Simulation summary

| compound | space group | case | functional | remark | result |
|---|---|---|---|---|---|
| ScNi12Sn3 intermetallic | P4/mmm | - | r2SCAN | the magnetic order is undecided | maximum local magnetic moment 0.34 μB; μ_0M 0.06 T; magnitude of the spin polarisation P at the Fermi energy 51 %; energy gain of the FM state over the most stable alternative spin configuration 0.0 meV per magnetic atom |
| Ge1 Li2 Sr1 Te4 | I-42m | - | r2SCAN+rVV10 | - | density ρ 4.72 g/cc; formation energy with respect to competing phases 6 meV/atom; cohesive energy per atom 3.37 eV per atom |
| tantalum nickel selenide TaNi2Se3 | P21/m | - | r2SCAN+rVV10 | - | density ρ 7.72 g/cc; formation energy with respect to competing phases 14 meV/atom; cohesive energy per atom 4.98 eV per atom; Fermi-level density of states 0.47 per eV per atom |
| TaV2W2Si10 | C2 | (201) surface | r2SCAN | - | surface formation energy 2.23 J/m² |
| LiPd6Pb | Fm-3m | - | r2SCAN | - | cell volume per atom 15.8 Å³ per atom |
| Cr4Al | I4/m | (100) surface, slab: large | the study of adsorption in BEEF-vdW (on RPBE's structures) | - | BEEF-vdW ensemble uncertainty in the H adsorption energy 0.13 eV; BEEF-vdW ensemble uncertainty in the N adsorption energy 0.35 eV; BEEF-vdW ensemble standard deviation of E_ads(H) − E_ads(N) 0.24 eV |
| BaNb2V2O11 | R-3m | - | r2SCAN | - | bulk elastic modulus 92 GPa |
| Ca23 Ge4 O32 V1 | Cmmm | - | HSE06 | - | calculated band gap E_g 2.04 eV |
| strontium mercury zinc sulfide SrHg7Zn8S16 | P1 | - | r2SCANh | - | formation energy per atom -0.70 eV per atom |
| Hf3N2 | P63mc | - | r2SCAN | - | cell volume per atom 13.9 Å³ per atom |
| Cr3Ir5 intermetallic | Amm2 | - | r2SCAN | - | density ρ 16.96 g/cc; formation energy with respect to competing phases 7 meV/atom; cohesive energy per atom 6.00 eV per atom; Fermi-level density of states 0.61 per eV per atom |
| Sr-hardystonite (Sr2ZnSi2O7) | - | - | r2SCAN | - | formation energy per atom -3.02 eV per atom |